Computed values

α-Al2O3 (space group R-3c), F on O's site next to Zr on Al's site, in its lowest form at each charge | DFT-HSE06 (remark: the spin is unsure; not checked against measurements) | relaxation volume (charge 0) 16.8 Å³ | slope of the formation energy with tensile biaxial strain in the (001) plane (charge 0) -287 meV/% | slope of the formation energy with tensile strain under uniaxial stress along [100] (charge 0, minimum over orientations) -194 meV/% | slope of the formation energy with tensile strain under uniaxial stress along [100] (charge 0, maximum over orientations) -54 meV/%
SiO2 on Si3N4, Si atom (bonded to 4 N at 1.66 to 1.85 Å; 2.8 Å from the defect's centre; 4.5 Å into the amorphous Si3N4 from the other interface) at a Si dangling bond (backed by three N) with Sb in place of the Si (charge +1; spin moment 1 μB; 6.7 Å into the amorphous Si3N4 from the interface) in a stack | PBEsol ΔSCF on HSE06 geometries (remark: atoms' shifts narrowly missed their lab check; one small model of the interface; the frozen core made Si's shifts 12% too large in test molecules) | initial-state part of the Si 2p shift (relative to the same atom without the defect) 0.45 eV | final-state (screening) part of the Si 2p shift (relative to the same atom without the defect) -0.23 eV
hydroxylated monoclinic ZrO2(-111), with 4.5 bridging OH per nm², O atom (bonded to Mo; accepting an H bond from O) of intact adsorbed MoOCl4, coverage 0.75 per nm² | PBEsol ΔSCF on r2SCAN+rVV10 geometries (remark: its lab check passed, but had no case like this; a bond of the surface opens) | core-level O 1s binding energy (from the vacuum level of the adsorbate-free surface, calibrated to one measured line) 536.24 eV | core-level O 1s binding-energy shift (relative to the substrate's own line) 1.42 eV
a-In-Zn-O (cation ratio In:Zn = 1:1), O atom (neighbours Zn at 1.94 Å (which has 3 O), Zn at 2.00 Å (4 O), In at 2.21 Å (6 O), In at 2.25 Å (6 O); 2.89 Å from the defect) at an O vacancy holding two H (charge 0; as two H on metals; the missing O was bonded to 3 In; nearest metals In at 1.9 Å, In at 2.3 Å, In at 2.4 Å, Zn at 3.2 Å and Zn at 3.3 Å) | HSE06 ΔSCF on r2SCAN geometries (remark: not checked against measurements; a learned potential made the glass; includes a lasting rearrangement of the glass) | core-level O 1s binding-energy shift (relative to its element's mean in the defect-free film) -0.12 eV
reaction NiCp(NO)(g) → Ni(s) + 5/2 C2H2(g) + NO(g) | rev-vdW-DF2 (remark: this method missed its lab check, putting depositions too far uphill) | electronic reaction energy 6.28 eV | reaction free energy with each gas at 1 bar (200 °C) 4.02 eV | reaction free energy with each gas at 1 bar (300 °C) 3.60 eV | reaction free energy with each gas at 1 bar (400 °C) 3.18 eV
amorphous In-Zn oxide (In:Zn = 2:1), O atom (bonded to 2 In and 1 Zn; to 2 In and 2 Zn without the defect; 3.03 Å from the defect) at an O vacancy (charge 0; the missing O was bonded to 3 In and 1 Zn; nearest metals In at 1.2 Å, In at 2.2 Å, In at 2.4 Å, Zn at 2.6 Å and In at 3.6 Å) | HSE06 on r2SCAN geometries (remark: such values missed their lab check; a learned potential made the glass; it may ionize in a larger cell) | quadrupole coupling C_Q of ¹⁷O 5.21 MHz
monoclinic ZnGaInO4 (space group P2/m, no. 10), Zn-site Li paired with F in an interstitial position, Ga and Zn ordered in rows, charge +1, spin 3/2, about C1 symmetry, nucleus: Li with 1 F at 1.87 Å and 3 O at 1.94 to 2.22 Å, part of the defect, 2.41 Å from the atom with the most spin | DFT-HSE06 | principal ⁷Li hyperfine value (smallest in size) -0.55 MHz | principal ⁷Li hyperfine value (middle in size) 1.07 MHz | principal ⁷Li hyperfine value (largest in size) -1.40 MHz
one N2 molecule on free-standing graphene with a divacancy, translocation transition state | r2SCAN+rVV10 (remark: bonds of the sheet break open; the gas bonds to the opening on its way, and may stay there; the molecule splits and forms again on the way; the molecule can also react with the sheet) | harmonic wavenumber of the guest with the sheet held still (highest mode) 1962 cm-1 | harmonic wavenumber of the guest with the sheet held still (2nd highest mode) 390 cm-1 | harmonic wavenumber of the guest with the sheet held still (3rd highest mode) 365 cm-1 | harmonic wavenumber of the guest with the sheet held still (4th highest mode) 159 cm-1 | imaginary wavenumber along the path with the sheet held still 242 cm-1
a-Ga-Zn-O (cation ratio Ga:Zn = 5:1), O atom (bonded to 2 Ga and 1 Zn; 2.42 Å from the defect) at interstitial H (charge +1; as a hydroxyl; nearest metals Ga at 2.5 Å, Ga at 2.5 Å, Ga at 2.8 Å, Zn at 3.1 Å and Zn at 3.3 Å) | HSE06 on r2SCAN geometries (remark: such values missed their lab check; a learned potential made the glass) | quadrupole coupling C_Q of ¹⁷O 5.84 MHz
hexagonal La2O3, La-site vanadium, net magnetization 1 μB (q = +3), 0 μB (q = +2) | HISS (remark: such values missed their lab check) | emission width at 0 K (electron capture at charge +3) 0.48 eV
cubic HfN (space group Fm-3m, no. 225), N-site Cd, chemical-potential range limited by precipitation of the pure elements or by vacancies forming spontaneously, without other compounds as competing phases | RPBE on r2SCAN geometries (remark: not checked against measurements) | solution energy (Hf-rich, Cd from bulk Cd) 7.04 eV | solution energy (N-rich, Cd from bulk Cd) 7.81 eV
the aqueous cleavage of the Si-N bond of Si(OH)3-N(SiH3)2 (a cluster model of silicon nitride) by water (helped by acetic acid), 3 further explicit waters, etchant at 1 mol/L, associative path | ωB97M-V/SMD//B3LYP-D4 (remark: this method missed its lab check) | electronic energy of the reactant complex relative to the separated reactants -53.3 kJ/mol | electronic energy of the first transition state relative to the separated reactants (Si-O forms) 4.8 kJ/mol | electronic energy of the intermediate relative to the separated reactants (adduct) -17.7 kJ/mol | electronic energy of the second transition state relative to the separated reactants (Si-N breaks and H transfer) -17.5 kJ/mol | electronic energy of the product complex relative to the separated reactants -69.3 kJ/mol
hydroxylated (101) surface of α-cristobalite SiO2 with 4.9 single silanol groups nm⁻², etch step (*CH2)2(*O)SiF + HF(g) + NH3(g) → (*CH2)(*O)SiF2 + *CH3 + NH3(g) (HF breaking the Si-C back bond, with NH3 as the proton's relay; CH2 in place of two of the site's O neighbours), in-plane supercell area: 1.63 nm2 | ωB97M-V//r2SCAN+rVV10 with a CCSD(T) cluster correction (remark: r2SCAN+rVV10 missed its lab check on barriers; a higher saddle may lie on the way; the saddle covers only a later part of the step; the saddle covers only part of the step) | reverse barrier (from the adsorbed products) 1.86 eV
the reaction Mo((CH3)3CN)2Cl2* → Mo((CH3)3CN)Cl2* + (CH3)3CN* on Mo(110) precovered with 11.4 Si per nm², 1.75 nm² cell | RPBE//rev-vdW-DF2 (remark: the surface itself rearranges; an adsorbed state may be short-lived; the barrier may be too high, as the path starts above the reactants' lowest state; the reactant is unbound in this method, so this means little) | activation barrier from the adsorbed reactant 0.96 eV
2H-AlN, Al-site Hf paired with an Al vacancy defect, charge +1, spin 3/2, about Cs symmetry, nucleus: Hf with 4 N at 1.96 to 2.07 Å, part of the defect, 4.47 Å from the atom with the most spin | DFT-HSE06 (remark: the ground state is unsure; the isotropic part lacks core polarization) | isotropic ¹⁷⁷Hf hyperfine coupling a -2.56 MHz | axial ¹⁷⁷Hf hyperfine coupling b (A∥ = a + 2b) 0.30 MHz
amorphous In-Ga-Zn-O (In:Ga:Zn = 5:1:3), In atom (bonded to 6 O; 3.86 Å from the defect) at an O vacancy with one H 2.4 Å away (charge -1; as H on metal; the missing O was bonded to 2 In, 1 Ga and 1 Zn; the metals nearest to the vacant site are In at 1.5 Å, In at 1.8 Å, Zn at 2.6 Å, Ga at 2.9 Å and Zn at 3.7 Å) | HSE06 on r2SCAN geometries (remark: such values missed their lab check, which had only other elements; a learned potential made the glass; it may ionize in a larger cell; metals trap two of the electrons, and in HSE06 such forms are almost never as stable as charge +1) | quadrupole coupling C_Q of ¹¹⁵In -341 MHz